Relaxed structures from a DFT study of these cases, among others:
- the reaction N(surface) + 3 HF(g) → 3 F(surface) + NH3(g) on GaN(0001), with three F for every four top Ga atoms, after replacing 1.0 N per nm² by 3 F each
- the reaction N(surface) + 3/2 F2(g) → 3 F(surface) + 1/2 N2(g) on GaN(0001), with three F for every four top Ga atoms, after replacing 1.0 N per nm² by 3 F each
- the removal of one surface atom as GaF3(g) on GaN(0001), with three F for every four top Ga atoms, after replacing 1.0 N per nm² by 3 F each
- the reaction N(surface) + 3 HF(g) → 3 F(surface) + NH3(g) on GaN(0001), with three F for every four top Ga atoms, after replacing 1.9 N per nm² by 3 F each
- the reaction N(surface) + 3/2 F2(g) → 3 F(surface) + 1/2 N2(g) on GaN(0001), with three F for every four top Ga atoms, after replacing 1.9 N per nm² by 3 F each
- the removal of one surface atom as GaF3(g) on GaN(0001), with three F for every four top Ga atoms, after replacing 1.9 N per nm² by 3 F each
- the reaction N(surface) + 3 HF(g) → 3 F(surface) + NH3(g) on GaN(0001), with three F for every four top Ga atoms, after replacing 2.9 N per nm² by 3 F each
- the reaction N(surface) + 3/2 F2(g) → 3 F(surface) + 1/2 N2(g) on GaN(0001), with three F for every four top Ga atoms, after replacing 2.9 N per nm² by 3 F each

They can include metastable forms and reference structures, such as a clean host or a free molecule. Learned potentials proposed many of the starting structures, and made any amorphous part.

The surface at one coverage (F12Ga48H9N47), relaxed in r2SCAN+rVV10 with the first 57 atoms held:
116
Lattice="11.0056 0 0 -5.5028 9.5311 0 0 0 31" pbc="T T F"
H 1.827 0.012 2
H -0.903 1.589 2
H 1.827 3.165 2
H 7.33 3.189 2
H 4.599 4.766 2
H 7.33 6.342 2
H 1.827 6.366 2
H -0.903 7.943 2
H 1.827 9.519 2
N 7.339 0.003 3.02
N 4.586 1.589 2.953
N 10.085 1.589 3.02
N 1.836 3.18 3.02
N 7.339 3.174 3.02
N -0.917 4.766 2.953
N 4.582 4.766 3.02
N -3.667 6.357 3.02
N 1.836 6.351 3.02
N -0.921 7.943 3.02
N 4.586 7.943 2.953
N -3.667 9.528 3.02
Ga 3.708 0.068 3.603
Ga 0.917 1.589 3.64
Ga 6.341 1.589 3.603
Ga 3.708 3.109 3.603
Ga -1.795 3.245 3.603
Ga 0.839 4.766 3.603
Ga 6.42 4.766 3.64
Ga -1.795 6.286 3.603
Ga 3.708 6.422 3.603
Ga 0.917 7.943 3.64
Ga 6.341 7.943 3.603
Ga 3.708 9.463 3.603
N 3.668 0 5.559
N 9.171 0 5.559
N 0.917 1.589 5.559
N 6.42 1.589 5.559
N -1.834 3.177 5.559
N 3.668 3.177 5.559
N 0.917 4.766 5.559
N 6.42 4.766 5.559
N -1.834 6.354 5.559
N 3.668 6.354 5.559
N -4.586 7.943 5.559
N 0.917 7.943 5.559
Ga 1.834 0 6.197
Ga 7.337 0 6.197
Ga -0.917 1.589 6.197
Ga 4.586 1.589 6.197
Ga 1.834 3.177 6.197
Ga 7.337 3.177 6.197
Ga -0.917 4.766 6.197
Ga 4.586 4.766 6.197
Ga -3.669 6.354 6.197
Ga 1.834 6.354 6.197
Ga -0.917 7.943 6.197
Ga 4.586 7.943 6.197
N 10.094 1.558 8.128
N 7.335 3.2 8.129
N -0.896 4.788 8.132
N 1.821 6.332 8.142
N 7.324 6.339 8.139
N 4.573 7.946 8.115
N -0.919 7.973 8.142
N 1.829 9.527 8.13
N 1.842 0.002 8.156
N 4.583 1.589 8.157
N 1.824 3.177 8.169
N 4.612 4.755 8.151
Ga 3.669 6.346 8.576
Ga -1.816 3.178 8.707
Ga 0.909 1.576 8.829
Ga 6.433 1.605 8.776
Ga 3.67 3.178 8.816
Ga -1.836 6.379 8.761
Ga 0.918 7.935 8.786
Ga 6.404 7.937 8.766
Ga 3.65 9.511 8.802
Ga 3.666 0.016 8.861
Ga 0.91 4.756 8.869
Ga 6.435 4.763 8.877
F 3.675 6.375 10.474
N -1.752 3.174 10.597
N 6.483 1.644 10.698
N 3.683 3.196 10.733
N -1.833 6.417 10.679
N 0.94 7.907 10.681
N 6.331 7.907 10.654
N 3.622 9.463 10.739
N 0.874 1.55 10.787
N 3.655 0.04 10.896
N 0.881 4.752 10.869
N 6.471 4.753 10.865
Ga 9.997 1.544 11.298
Ga -1.024 4.803 11.309
Ga 4.693 1.644 11.403
Ga 1.865 3.14 11.424
Ga 7.511 3.157 11.411
Ga -3.648 6.436 11.378
Ga -0.866 7.942 11.426
Ga -3.763 9.433 11.433
Ga 1.765 9.521 11.366
Ga 4.637 8.04 11.635
Ga 4.684 4.583 11.71
Ga 1.642 6.377 11.693
F 2.953 5.129 12.542
F 8.51 1.801 12.649
F 5.171 6.356 12.566
F 2.885 7.679 12.571
F 5.832 0.043 12.691
F -2.335 4.608 12.698
F -3.041 7.763 12.694
F 5.258 3.077 12.809
F 0.046 6.665 12.788
F 5.564 9.311 12.761
F 2.089 2.477 13.072

The surface at one coverage (F15Ga48H9N46), relaxed in r2SCAN+rVV10 with the first 57 atoms held:
118
Lattice="11.0056 0 0 -5.5028 9.5311 0 0 0 31" pbc="T T F"
H 1.827 0.012 2
H -0.903 1.589 2
H 1.827 3.165 2
H 7.33 3.189 2
H 4.599 4.766 2
H 7.33 6.342 2
H 1.827 6.366 2
H -0.903 7.943 2
H 1.827 9.519 2
N 7.339 0.003 3.02
N 4.586 1.589 2.953
N 10.085 1.589 3.02
N 1.836 3.18 3.02
N 7.339 3.174 3.02
N -0.917 4.766 2.953
N 4.582 4.766 3.02
N -3.667 6.357 3.02
N 1.836 6.351 3.02
N -0.921 7.943 3.02
N 4.586 7.943 2.953
N -3.667 9.528 3.02
Ga 3.708 0.068 3.603
Ga 0.917 1.589 3.64
Ga 6.341 1.589 3.603
Ga 3.708 3.109 3.603
Ga -1.795 3.245 3.603
Ga 0.839 4.766 3.603
Ga 6.42 4.766 3.64
Ga -1.795 6.286 3.603
Ga 3.708 6.422 3.603
Ga 0.917 7.943 3.64
Ga 6.341 7.943 3.603
Ga 3.708 9.463 3.603
N 3.668 0 5.559
N 9.171 0 5.559
N 0.917 1.589 5.559
N 6.42 1.589 5.559
N -1.834 3.177 5.559
N 3.668 3.177 5.559
N 0.917 4.766 5.559
N 6.42 4.766 5.559
N -1.834 6.354 5.559
N 3.668 6.354 5.559
N -4.586 7.943 5.559
N 0.917 7.943 5.559
Ga 1.834 0 6.197
Ga 7.337 0 6.197
Ga -0.917 1.589 6.197
Ga 4.586 1.589 6.197
Ga 1.834 3.177 6.197
Ga 7.337 3.177 6.197
Ga -0.917 4.766 6.197
Ga 4.586 4.766 6.197
Ga -3.669 6.354 6.197
Ga 1.834 6.354 6.197
Ga -0.917 7.943 6.197
Ga 4.586 7.943 6.197
N 10.087 1.571 8.134
N 7.322 3.171 8.125
N 4.579 4.736 8.13
N -0.896 4.797 8.112
N 1.832 6.39 8.124
N -0.902 7.941 8.142
N -3.696 9.526 8.143
N 7.335 0.007 8.167
N 4.6 1.598 8.157
N 1.828 3.161 8.154
N 7.337 6.343 8.159
N 4.6 7.954 8.151
Ga 3.658 0.002 8.571
Ga 3.677 6.349 8.561
Ga -1.828 3.198 8.703
Ga 0.892 1.578 8.846
Ga 3.655 3.161 8.848
Ga 6.409 4.741 8.816
Ga 0.937 4.789 8.765
Ga -1.823 6.358 8.82
Ga 6.433 1.598 8.879
Ga 6.424 7.925 8.856
Ga 0.921 7.965 8.866
Ga 3.663 9.528 8.856
F 3.714 6.264 10.459
F -1.952 9.509 10.468
N -1.789 3.261 10.58
N 6.365 4.701 10.727
N 0.992 4.851 10.667
N 0.854 1.557 10.798
N 6.441 1.633 10.834
N 3.629 3.133 10.777
N -1.788 6.36 10.761
N 6.429 7.894 10.788
N 0.913 7.966 10.785
N 3.682 9.516 10.802
Ga -0.835 4.735 11.326
Ga 9.983 1.679 11.374
Ga 1.755 3.199 11.372
Ga 7.484 3.223 11.441
Ga 7.357 6.246 11.386
Ga 7.34 0.016 11.514
Ga 1.708 6.374 11.635
Ga 4.666 1.737 11.679
Ga 4.644 4.605 11.662
Ga -0.85 7.815 11.668
Ga 4.685 8.061 11.675
Ga -3.833 9.51 11.693
F 4.906 0.033 12.512
F 3.074 7.427 12.514
F 2.764 1.304 12.601
F 0.137 3.482 12.64
F 2.872 4.946 12.559
F 5.255 6.231 12.58
F -2.625 8.139 12.584
F 8.65 2.116 12.717
F 8.052 4.856 12.671
F 0.114 6.502 12.827
F 5.196 3.171 12.903
F 5.639 9.244 12.909
F 1.817 9.488 13.271

The surface at one coverage (F18Ga48H9N45), relaxed in r2SCAN+rVV10 with the first 57 atoms held:
120
Lattice="11.0056 0 0 -5.5028 9.5311 0 0 0 31" pbc="T T F"
H 1.827 0.012 2
H -0.903 1.589 2
H 1.827 3.165 2
H 7.33 3.189 2
H 4.599 4.766 2
H 7.33 6.342 2
H 1.827 6.366 2
H -0.903 7.943 2
H 1.827 9.519 2
N 7.339 0.003 3.02
N 4.586 1.589 2.953
N 10.085 1.589 3.02
N 1.836 3.18 3.02
N 7.339 3.174 3.02
N -0.917 4.766 2.953
N 4.582 4.766 3.02
N -3.667 6.357 3.02
N 1.836 6.351 3.02
N -0.921 7.943 3.02
N 4.586 7.943 2.953
N -3.667 9.528 3.02
Ga 3.708 0.068 3.603
Ga 0.917 1.589 3.64
Ga 6.341 1.589 3.603
Ga 3.708 3.109 3.603
Ga -1.795 3.245 3.603
Ga 0.839 4.766 3.603
Ga 6.42 4.766 3.64
Ga -1.795 6.286 3.603
Ga 3.708 6.422 3.603
Ga 0.917 7.943 3.64
Ga 6.341 7.943 3.603
Ga 3.708 9.463 3.603
N 3.668 0 5.559
N 9.171 0 5.559
N 0.917 1.589 5.559
N 6.42 1.589 5.559
N -1.834 3.177 5.559
N 3.668 3.177 5.559
N 0.917 4.766 5.559
N 6.42 4.766 5.559
N -1.834 6.354 5.559
N 3.668 6.354 5.559
N -4.586 7.943 5.559
N 0.917 7.943 5.559
Ga 1.834 0 6.197
Ga 7.337 0 6.197
Ga -0.917 1.589 6.197
Ga 4.586 1.589 6.197
Ga 1.834 3.177 6.197
Ga 7.337 3.177 6.197
Ga -0.917 4.766 6.197
Ga 4.586 4.766 6.197
Ga -3.669 6.354 6.197
Ga 1.834 6.354 6.197
Ga -0.917 7.943 6.197
Ga 4.586 7.943 6.197
N 1.81 0.003 8.141
N 4.592 1.597 8.127
N 1.829 3.16 8.141
N 7.354 3.19 8.127
N 1.855 6.357 8.135
N 4.571 7.924 8.132
N -0.915 7.957 8.122
N 1.834 9.519 8.13
N 10.079 1.602 8.157
N -0.917 4.78 8.157
N 4.595 4.753 8.16
N 7.33 6.348 8.166
Ga 6.427 1.601 8.617
Ga 0.913 7.927 8.662
Ga 3.68 9.523 8.651
Ga 3.661 0.018 8.777
Ga -1.84 3.189 8.846
Ga 3.654 3.162 8.839
Ga 6.425 4.74 8.849
Ga 0.944 4.764 8.796
Ga -1.829 6.388 8.798
Ga 6.388 7.946 8.819
Ga 0.908 1.592 8.867
Ga 3.678 6.341 8.858
F 6.688 1.612 10.44
F 0.869 7.899 10.517
F 3.697 9.415 10.509
N 3.649 0.019 10.644
N 0.949 4.807 10.705
N 0.878 1.569 10.8
N 3.651 3.127 10.756
N -1.838 3.249 10.782
N 6.466 4.675 10.82
N 3.693 6.301 10.78
N -1.823 6.444 10.766
N 6.319 7.914 10.755
Ga -0.859 4.841 11.19
Ga 4.586 4.674 11.32
Ga 7.325 6.364 11.258
Ga -3.699 9.484 11.351
Ga 1.81 3.194 11.573
Ga 4.306 1.494 11.7
Ga -0.853 1.768 11.731
Ga 7.408 3.078 11.709
Ga 1.921 6.234 11.713
Ga 4.529 7.836 11.721
Ga -1.096 8.056 11.69
F 5.757 2.334 12.492
F 10.487 0.005 12.594
F 8.45 1.643 12.581
F 0.166 6.731 12.565
F 2.754 7.723 12.619
F -0.321 9.427 12.678
F 2.775 1.804 12.815
F 0.072 3.085 12.795
F 2.31 4.715 12.836
F -2.808 8.544 12.763
F -3.3 6.2 13.111
F 4.823 4.546 13.214
F 5.346 6.93 13.225
F 7.381 3.881 13.465
Ga 6.286 5.371 13.995
F 6.255 5.506 15.699

The surface at one coverage (F21Ga48H9N44), relaxed in r2SCAN+rVV10 with the first 57 atoms held:
122
Lattice="11.0056 0 0 -5.5028 9.5311 0 0 0 31" pbc="T T F"
H 1.827 0.012 2
H -0.903 1.589 2
H 1.827 3.165 2
H 7.33 3.189 2
H 4.599 4.766 2
H 7.33 6.342 2
H 1.827 6.366 2
H -0.903 7.943 2
H 1.827 9.519 2
N 7.339 0.003 3.02
N 4.586 1.589 2.953
N 10.085 1.589 3.02
N 1.836 3.18 3.02
N 7.339 3.174 3.02
N -0.917 4.766 2.953
N 4.582 4.766 3.02
N -3.667 6.357 3.02
N 1.836 6.351 3.02
N -0.921 7.943 3.02
N 4.586 7.943 2.953
N -3.667 9.528 3.02
Ga 3.708 0.068 3.603
Ga 0.917 1.589 3.64
Ga 6.341 1.589 3.603
Ga 3.708 3.109 3.603
Ga -1.795 3.245 3.603
Ga 0.839 4.766 3.603
Ga 6.42 4.766 3.64
Ga -1.795 6.286 3.603
Ga 3.708 6.422 3.603
Ga 0.917 7.943 3.64
Ga 6.341 7.943 3.603
Ga 3.708 9.463 3.603
N 3.668 0 5.559
N 9.171 0 5.559
N 0.917 1.589 5.559
N 6.42 1.589 5.559
N -1.834 3.177 5.559
N 3.668 3.177 5.559
N 0.917 4.766 5.559
N 6.42 4.766 5.559
N -1.834 6.354 5.559
N 3.668 6.354 5.559
N -4.586 7.943 5.559
N 0.917 7.943 5.559
Ga 1.834 0 6.197
Ga 7.337 0 6.197
Ga -0.917 1.589 6.197
Ga 4.586 1.589 6.197
Ga 1.834 3.177 6.197
Ga 7.337 3.177 6.197
Ga -0.917 4.766 6.197
Ga 4.586 4.766 6.197
Ga -3.669 6.354 6.197
Ga 1.834 6.354 6.197
Ga -0.917 7.943 6.197
Ga 4.586 7.943 6.197
N -0.885 1.577 8.099
N 4.57 1.605 8.104
N -0.922 4.792 8.145
N -0.915 7.95 8.111
N 4.562 7.946 8.13
N -3.694 9.521 8.131
N 1.809 9.53 8.129
N 1.817 3.188 8.156
N 7.356 3.161 8.172
N 4.625 4.747 8.182
N 7.311 6.34 8.184
N 1.855 6.356 8.167
Ga 3.659 0.012 8.746
Ga 6.392 1.577 8.676
Ga -1.801 3.155 8.674
Ga 0.91 7.936 8.694
Ga 9.134 0.018 8.753
Ga 0.921 1.586 8.82
Ga 3.649 3.164 8.829
Ga 0.912 4.781 8.846
Ga -1.844 6.395 8.806
Ga 6.364 7.953 8.82
Ga 6.459 4.722 8.889
Ga 3.695 6.35 8.864
F 8.809 1.381 10.243
F 3.255 8.61 10.375
F 6.148 1.5 10.491
F -1.528 3.568 10.536
F 0.661 7.861 10.545
N 3.593 0.052 10.603
N 0.81 1.564 10.747
N -1.901 6.534 10.725
N 3.628 3.108 10.753
N 0.897 4.82 10.779
N 3.783 6.158 10.793
N 6.252 7.964 10.784
N 6.552 4.674 10.943
Ga 4.652 4.573 11.321
Ga -3.707 6.449 11.299
Ga -3.691 9.527 11.331
Ga -0.791 5.222 11.544
Ga 4.405 1.502 11.59
Ga -0.914 1.737 11.643
Ga 1.776 3.115 11.584
Ga -1.132 8.132 11.638
Ga 2.075 6.025 11.691
Ga 4.447 7.783 11.66
F 10.038 0.046 12.435
Ga 7.283 3.553 12.387
F 8.405 2.111 12.553
F 5.671 2.527 12.643
F 2.52 7.5 12.648
F -0.309 9.524 12.615
F 2.717 1.702 12.72
F -2.034 4.551 12.745
F -0.189 6.7 12.689
F -2.798 8.531 12.741
F 0.009 2.937 12.756
F 2.221 4.539 12.908
F 4.657 4.822 13.222
F 7.279 6.35 13.193
F 5.016 7.289 13.423
F 6.885 4.129 14.125
Ga 5.864 5.782 14.248
F 5.714 6.046 15.929

The surface at one coverage (F27Ga48H9N42), relaxed in r2SCAN+rVV10 with the first 57 atoms held:
126
Lattice="11.0056 0 0 -5.5028 9.5311 0 0 0 31" pbc="T T F"
H 1.827 0.012 2
H -0.903 1.589 2
H 1.827 3.165 2
H 7.33 3.189 2
H 4.599 4.766 2
H 7.33 6.342 2
H 1.827 6.366 2
H -0.903 7.943 2
H 1.827 9.519 2
N 7.339 0.003 3.02
N 4.586 1.589 2.953
N 10.085 1.589 3.02
N 1.836 3.18 3.02
N 7.339 3.174 3.02
N -0.917 4.766 2.953
N 4.582 4.766 3.02
N -3.667 6.357 3.02
N 1.836 6.351 3.02
N -0.921 7.943 3.02
N 4.586 7.943 2.953
N -3.667 9.528 3.02
Ga 3.708 0.068 3.603
Ga 0.917 1.589 3.64
Ga 6.341 1.589 3.603
Ga 3.708 3.109 3.603
Ga -1.795 3.245 3.603
Ga 0.839 4.766 3.603
Ga 6.42 4.766 3.64
Ga -1.795 6.286 3.603
Ga 3.708 6.422 3.603
Ga 0.917 7.943 3.64
Ga 6.341 7.943 3.603
Ga 3.708 9.463 3.603
N 3.668 0 5.559
N 9.171 0 5.559
N 0.917 1.589 5.559
N 6.42 1.589 5.559
N -1.834 3.177 5.559
N 3.668 3.177 5.559
N 0.917 4.766 5.559
N 6.42 4.766 5.559
N -1.834 6.354 5.559
N 3.668 6.354 5.559
N -4.586 7.943 5.559
N 0.917 7.943 5.559
Ga 1.834 0 6.197
Ga 7.337 0 6.197
Ga -0.917 1.589 6.197
Ga 4.586 1.589 6.197
Ga 1.834 3.177 6.197
Ga 7.337 3.177 6.197
Ga -0.917 4.766 6.197
Ga 4.586 4.766 6.197
Ga -3.669 6.354 6.197
Ga 1.834 6.354 6.197
Ga -0.917 7.943 6.197
Ga 4.586 7.943 6.197
N 7.328 0.025 8.135
N 4.584 1.562 8.143
N 10.09 1.566 8.142
N 1.826 3.144 8.123
N 7.325 3.165 8.116
N 4.6 4.77 8.122
N 1.833 6.354 8.149
N 7.319 6.382 8.105
N 4.579 7.954 8.117
N 1.862 0.03 8.187
N -0.907 4.755 8.219
N -0.926 7.95 8.167
Ga 3.68 3.169 8.627
Ga 9.143 3.137 8.696
Ga 0.957 4.745 8.713
Ga -1.874 6.365 8.723
Ga 3.693 6.359 8.68
Ga 0.914 7.965 8.677
Ga 6.452 4.772 8.816
Ga -4.595 7.978 8.807
Ga 3.653 9.51 8.845
Ga 0.891 1.585 8.892
Ga 6.393 1.608 8.858
Ga 3.697 0.008 8.985
F 3.938 3.229 10.449
F 1.683 4.53 10.422
F 9.025 2.746 10.532
F 3.836 6.439 10.506
F -2.031 6.529 10.532
F 1.033 8.084 10.495
N 6.807 4.791 10.606
N 6.312 8.056 10.711
N 3.569 9.413 10.746
N 6.316 1.639 10.778
N 0.766 1.656 10.828
N 3.675 0.169 10.936
Ga 1.79 0.059 11.38
F -0.473 4.54 11.45
Ga 7.341 0.188 11.467
Ga 6.765 6.386 11.451
Ga 6.965 3.262 11.582
Ga 10.041 1.315 11.747
Ga 4.486 1.827 11.686
Ga 4.487 7.966 11.654
Ga 1.192 3.304 11.874
F -0.586 6.984 12.406
F 2.768 2.599 12.52
Ga -1.548 5.379 12.638
F 8.351 1.406 12.708
F 5.449 3.203 12.694
F 5.335 6.587 12.662
F 8.287 3.918 12.809
F 2.962 7.39 12.756
Ga -1.215 8.761 12.769
F 0.752 9.046 12.763
F 1.621 4.918 12.901
F -3.05 6.423 12.9
F 5.146 9.388 12.863
F -0.185 2.622 13.013
F -3.137 8.958 13.071
F 4.452 0.981 13.397
Ga 2.453 6.109 14.1
F -1.067 5.369 14.408
F -1.14 8.047 14.557
F 1.395 7.564 14.706
F 3.954 5.618 14.775
F 1.231 5.344 15.393
Ga -0.121 6.693 15.425
F -0.632 6.834 17.054
